{"compound": "CsMnBiCl₆", "space_group": "P312", "system": "neutral native Cs interstitial, 27-atom simulation cell", "method": "PBEsol+DMFT", "largest long-lived d-shell local moment in the paramagnetic state [μ_B]": 4.856, "largest instantaneous d-shell moment m_inst [μ_B]": 4.870}
{"compound": "Fe₅Ir", "space_group": "Cmmm", "method": "PBEsol+DMFT", "largest long-lived d-shell local moment in the paramagnetic state [μ_B]": 2.235, "largest instantaneous d-shell moment m_inst [μ_B]": 2.591}
{"compound": "Mo₂Pt₄Ni₃", "space_group": "C2/m", "method": "PBEsol+DMFT", "largest long-lived d-shell local moment in the paramagnetic state [μ_B]": 0.128, "largest instantaneous d-shell moment m_inst [μ_B]": 1.802, "quasiparticle mass enhancement factor m*/mb": 1.269}
{"compound": "CoCu₂", "space_group": "P2/m", "method": "PBEsol+DMFT", "largest long-lived d-shell local moment in the paramagnetic state [μ_B]": 1.115, "largest instantaneous d-shell moment m_inst [μ_B]": 1.665, "quasiparticle mass enhancement factor m*/mb": 3.204}